First-principles data

CHGNet 0.3.0 (machine-learned potential) gives B2 ruthenium monoaluminide (Pm-3m) (+1% biaxial strain in the (111) plane) (remark: without LO-TO splitting) a highest-frequency Γ mode without LO–TO splitting of 168 1/cm.
r2SCAN gives ordered Ge<sub>2.5</sub>Si<sub>0.5</sub>N<sub>4</sub> (I-4) (-1% biaxial strain in the (001) plane) a calculated lowest direct band-gap energy E<sub>dir</sub> of 2.979 eV.